At the r²SCAN level, SrPdPtIn in R3m shows a hyperbolic bandwidth of 0.00 eV and a mean ε2 over 800–2500 nm (interband only, no Drude term) of 24.